Crystal  Symmetry  Case  Theory  Remark  Calculated gap between filled and empty levels [eV]
Ca2MnSbO6  P21/m  -  optPBE-vdW  not the ground state  0.166
chalcopyrite CuBSe2  -  Ru_{Cu}, 1 out of 8  HSE06  -  0.000
SnTaO3  C2, no. 5  As_{O} (site 3 of 3), 5.56% As doping  r2SCAN+SOC  -  0.000
Ge11Si  C2, no. 5  neutral V_{Ge} (site 4 of 6), supercell size: 48 atoms  HSE06  -  0.000